DFT results

1. GaF3(01-12) with one added GaF3 unit, reaction Ga* + 3 F* + 2 Hacac(g) → GaF(acac)2(g) + 2 HF(g) at the added Ga atom (originally bonded to 6 F), 2.01 nm² cell: ωB97M-V//r²SCAN+rVV10 (remark: r2SCAN+rVV10 missed its lab check on which materials etch) ΔE_rxn per atom removed (overall reaction) 1.62 eV
2. amorphous SiO2 with 4.1 OH per nm², reaction [C2F3O2]* + Hf(NMe2)4 → NMe2* + [C2F3O2]Hf(NMe2)3 (Hf(NMe2)4 = tetrakis(dimethylamido)hafnium) at a full inhibitor layer of CF3COOH (bound by CF3COOH + OH* → C2O2F3* + H2O; 3.4 per nm²), 1.45 nm² cell: optB88-vdW//r²SCAN+rVV10 (remark: not checked against measurements; a higher saddle may lie on the way; from a constrained structure, not a true saddle; one patch of a glass that a learned potential made; the slab has a lower form) ETS − E(separated reactants) -0.82 eV
3. SiBr on a tetragonal MoSi2(110) surface terminated by both Mo and Si atoms: rev-vdW-DF2 (remark: this method missed its lab check; some starts fell apart, so it may be short-lived) formation energy relative to SiH4(g), HBr(g) and H2(g) -1.73 eV
4. outward migration of hydrogen at Pt(111), the most weakly bound atom of an adsorbed layer of 14.8 H atoms/nm² (7 per cell), with the others left on the surface, from its most stable site 2.15 to 4.3 Å deep to that up to 2.15 Å deep, no tunneling: r²SCAN+rVV10 + harmonic transition-state theory on rescaled rev-vdW-DF2 geometries and vibrations (remark: not checked against measurements) log10 k (k in s⁻¹) at 200 °C 12.2, log10 k (k in s⁻¹) at 300 °C 12.4, log10 k (k in s⁻¹) at 400 °C 12.5
5. complex of Hf(C2H5)Cl3 with Al(C2H5)2Cl formed when HfCl4 and Al(C2H5)3 exchange ligands in the gas phase, calculated as a singlet: PBE0-D3(BJ)//ωB97X-D3(BJ) (remark: not checked against measurements) H − H(separated reactants) at 298 K -89.2 kJ mol⁻¹
6. a-In–Ga–Zn–O with cation ratio In:Ga:Zn = 1:3:6, O atom (bonded to 1 In and 3 Zn; 3.74 Å from the defect) at an O vacancy (charge 0; the missing O was bonded to 1 In, 2 Ga and 1 Zn; nearest metals Ga at 1.7 Å, Ga at 1.7 Å, Zn at 1.8 Å, In at 2.7 Å and Ga at 3.2 Å): r²SCAN (remark: not checked against measurements; a learned potential made the glass; with the core hole its sign may differ) initial-state oxygen 1s core-electron binding energy minus its mean value in the film without defects -0.32 eV, initial-state contribution to the O 1s binding energy shift, referenced to the same atom with no defect present 0.05 eV
7. gaseous BCl3(py), name: trichloro(pyridine)boron: ωB97M-V//ωB97X-D3(BJ) weight of Cl-centered 3p orbitals in the vertical-ionization hole orbital 100 %, RMS radius of the orbital vacated by vertical ionization 2.1 Å
8. CH2CH + O → C2H2 + OH reaction with all species adsorbed on Mo(110): RPBE//rev-vdW-DF2 (remark: a lower path, on which other bonds change too, may exist) activation energy relative to the separately adsorbed reactants 1.34 eV